Computed values

r²SCAN (VASP) run on Ag (space group Fm-3m), zinc on a silver site at a coherent twin boundary (CTB) on (111) finished: zinc Bader net charge at the nearest site to the fault plane = 0.3 e, closest zinc–silver contact at the position nearest the plane of the fault = 2.876 angstrom, off-site shift Δr(Zn) at the site closest to the fault = 0.00 angstrom, Bader charge of Zn far from the fault = 0.3 e, minimum Zn–Ag distance far from the fault plane = 2.874 angstrom, off-center displacement of Zn far from the fault = 0.00 angstrom
DFT (r2SCAN) run on substitutional Zn on the W site in amorphous W64B20N16, mean over sites (remark: a learned potential made the glass) finished: net atomic charge of Zn from Bader analysis = 0.26 e, volume assigned to zinc by Bader partitioning of the charge density = 11.2 Å³, local moment on the Zn atom = 0 μB, nearest-neighbour distance from Zn = 2.25 angstrom